Task: estimate the r2SCAN+rVV10 result for LaPo2 in P4/nmm.
Answer: average volume per atom 34.6 Å^3/atom

Q: What does r2SCAN+rVV10 give for UCe3Cs4Se8 in R-3m?
A: The average volume per atom is 34.8 Å^3/atom.

Q: What does r2SCAN meta-GGA give for ZnNi4La2Ge3 in P-4m2?
A: The average volume per atom is 17.0 Å^3/atom.

Task: estimate the r2SCAN meta-GGA result for Y10PtAl3 in P63/mmc.
Answer: average volume per atom 28.0 Å^3/atom

Task: estimate the r2SCAN meta-GGA result for BiIn8 in I4/mmm.
Answer: average volume per atom 27.4 Å^3/atom

Q: What does r2SCAN meta-GGA give for Al3Pd2CoHf3 in P-62m?
A: The average volume per atom is 16.6 Å^3/atom.

Q: What does r2SCAN meta-GGA give for K3NpO4 in P2/c?
A: The average volume per atom is 17.8 Å^3/atom.

Q: What does r2SCAN meta-GGA give for antiperovskite AlLa3C?
A: The average volume per atom is 28.4 Å^3/atom.

Task: estimate the r2SCAN meta-GGA result for Zn2AuBa6N in P2_1/c.
Answer: average volume per atom 38.4 Å^3/atom

Q: What does r2SCAN meta-GGA give for Pt2Pd3Fe in P2_1/m?
A: The average volume per atom is 14.7 Å^3/atom.

Task: estimate the r2SCAN+U+rVV10 result for Cs2KMn3Cl9 in R3m.
Answer: average volume per atom 26.7 Å^3/atom

Task: estimate the r2SCAN+U result for Ra2Cu(OH)6 in P21/c.
Answer: average volume per atom 11.6 Å^3/atom